When an As monovacancy near the interface of Al₂O₃-capped, In-terminated InAs(001) (8.2 Å into the InAs from interface 2, the lower cation-terminated (001) face of InAs against Al2O3, at a site bonded to 4 In) is calculated with HISS (remark: one site in one model; shallow levels aren't counted), the stable charge with the Fermi level at the VBM of InAs is 3 e and the stable charge with the Fermi level at the CBM of InAs is 1 e.
When the reaction P=O + H2 → P(H)-OH of one molecule with one P=O bond in borophosphosilicate glass with a 3:2:14 molar ratio of boron to phosphorus to silicon (model composition Si₂₈B₆P₄O₇₅) (one typical site, bond length 1.45 Å, first shell of attacked P: O at 1.45, 1.57, 1.57, 1.58 Å, first shell of double-bonded O: 1 P) is calculated with r2SCAN+rVV10 (remark: the glass is a bond-switching model), the zero-point correction to the energy of the molecule beside the bond before it reacts (relative to the free gas and the empty glass) is 0.07 eV, the zero-point correction to the transition-state energy (relative to the free gas and the empty glass) is 0.10 eV and the zero-point correction to the reaction energy (from the free gas and the empty glass) is 0.33 eV.
We ran r2SCAN meta-GGA on Fe(N) in tetragonal Ta₄N₃ (space group I4/mmm) (B1-derived structure with ordered vacancies, energetically preferred inequivalent site) (remark: not checked against measurements; the ideal crystal is unstable in this method) and found that its solution energy (against bulk Fe and N2) is 6.09 eV.
When a nearest-neighbor Ga(Al)–Cuᵢ pair in alpha-Al₂O₃ (charge +3, spin 1, about C1 symmetry, nucleus: O with 1 Cu at 1.92 Å and 4 Al at 1.92 to 2.12 Å, 1.92 Å from the atom with the most spin) is calculated with r2SCAN on HSE06 geometries, the quadrupole coupling eQVzz/h of ¹⁷O is -3.43 MHz and the net spin on the atom (in its Voronoi cell) is 0.160 electrons.